First-principles data

When tetragonal AlFe$_{13}$ (space group #123) is calculated with r²SCAN, the calculated band gap is 0.0 eV. We ran r²SCAN on rhombohedral Zr$_{16}$Ca$_{3}$SrC$_{12}$N$_{8}$ (space group #166) and found that its net magnetic moment is 0.0 μB per atom.